Simulation summary

| crystal | case | functional | remark | core-level O 1s binding energy (from the vacuum level of the adsorbate-free surface, calibrated to one measured line) [eV] | core-level O 1s binding-energy shift (relative to the substrate's own line) [eV] |
|---|---|---|---|---|---|
| (101) surface of α-cristobalite SiO2 with a single-silanol density of 4.9 nm⁻² | surface O atom (bonded to Si, and to Nb of the adsorbate; 0.1 Å below the adsorbate-free surface's top heavy atom) beside reacted Nb(NtBu)(NEt2)3 (turned into C16H41N4Nb (with H2 from the slab, on O)), coverage 0.61 per nm² | PBEsol ΔSCF on r2SCAN+rVV10 geometries | its lab check passed, but had no case like this; other products may be lower | 536.47 | -1.47 |